Task: estimate the HSEsol result for the orthorhombic MgZn$_{4}$Se$_{4}$Te(010) surface (Imm2, orthorhombic) (8.2 Å thick).
Answer: calculated band gap 2.5 eV

Q: What does HSE06 hybrid DFT give for the tetragonal CoSn$_{2}$(100) surface (I4/mcm, tetragonal) (6.3 Å thick)?
A: The calculated band gap is 0.0 eV.

Q: What does N12-SX give for the hexagonal Mg$_{3}$YZn$_{3}$(0001) surface (P6$_{3}$/m, hexagonal) (9.1 Å thick)?
A: The calculated band gap is 0.0 eV.

Q: What does vdW-DF2 give for cubic Ca$_{3}$PBr$_{3}$ (Pm-3m, cubic)?
A: The calculated band gap is 1.7 eV.

Q: What does HISS give for the orthorhombic TaNiP(100) surface (Pnma, orthorhombic) (9.1 Å thick)?
A: The calculated band gap is 0.0 eV.

Task: estimate the optPBE-vdW result for the (311) surface of Po (Pm-3m) (8.0 Å film).
Answer: calculated band gap 0.0 eV
As measured, bulk Po (Pm-3m) has a band gap of 0 eV (metallic, no gap).

Task: estimate the HSE06 hybrid DFT result for La2Co2Pb3GeSi2 (C2).
Answer: calculated band gap 0.0 eV

Q: What does GAM give for cubic MgTiAuAg (F-43m, cubic)?
A: The calculated band gap is 0.0 eV.